Calculated properties

With G0W0+BSE, we obtain for Sr2ZnSe2F2 in P-4m2 a refractive index at 589 nm with excitons of 2.236.